Computed values

monoclinic Y₂InSc₃O₆ (No. 12) by LDA → mean atomic volume 15.6 A^3/atom
trigonal MoAlSi (No. 153), on the lattice of TaAlSi by r²SCAN → intrinsic resistivity at 300 K 67.6 uOhm cm
tetragonal Li₂AgSbS₄ (No. 121) by optB88-vdW → E_form -0.74 eV per atom
tetragonal Pt₄Ni₆LiAu (No. 139) by r²SCAN (remark: doubtful) → E_form -0.10 eV per atom
monoclinic LaAlTe₂ (No. 6), -3.6% uniaxial strain along [001] by HSE06 → distance from Al to its farthest first-shell neighbor 2.833 angstrom, mean lateral strain ε_lat 0.973 %
orthorhombic Ga₃Al₂P₅ (No. 44) by PET-OMat-S (machine-learned potential) → average κL at 300 K 35.54 W/(m·K), Tr(κL)/3 at 300 K with zero isotopic mass variance 36.40 W/(m·K)
Ba2AgSbO6 (I4/m) by SevenNet-l3i5 (machine-learned potential) → mean atomic volume 15.4 A^3/atom
tetragonal Ta₃Cr (No. 123) by LDA (remark: without LO-TO splitting) → highest phonon wavenumber at q = 0 (without LO–TO splitting) 269 cm⁻¹